First-principles data

Q: What does r²SCAN give for an ordered alloy with Se on 1 of 16 W sites in W (Im-3m) (neutral W15Se cell of symmetry Pm-3m)?
A: The average lattice parameter a referred to the host unit cell is 3.166 angstrom.

Task: estimate the RPBE result for an ordered substitutional alloy with F occupying 1/8 of the N sites in TiN (Fm-3m, No. 225) (neutral Ti8N7F cell of symmetry Fm-3m).
Answer: average lattice parameter a referred to the host unit cell 4.319 angstrom

Task: estimate the r²SCAN result for an ordered alloy with Ag on 1 of 16 Mo sites in Mo (Im-3m) (neutral Mo15Ag cell of symmetry Pm-3m).
Answer: average lattice parameter a referred to the host unit cell 3.158 angstrom